r²SCAN gives the europium silver arsenide EuAgAs [P6$_{3}$/mmc, #194] (remark: doubtful: it includes the strain energy of another functional's geometry) a formation energy of -0.92 eV per atom. DFT-LDA predicts that AlB2-type ZrB2 [P6/mmm] has a bulk modulus of 264 GPa. Measurements on ZrB2 (P6/mmm) find a bulk modulus of 218 GPa. PBEsol+DMFT predicts that Rh$_{2}$CoPt$_{3}$ intermetallic [Cmmm, #65] has a largest lasting moment of a d shell in the paramagnet of 1.466 μB, a largest instantaneous moment of a d shell of 1.875 μB and a mass enhancement of the quasiparticles of 2.053. revTPSS gives ScCo$_{2}$Al$_{2}$ intermetallic [I4/mmm, #139] a density of states within about 0.4 eV of the Fermi level of 0.617 states/eV per atom.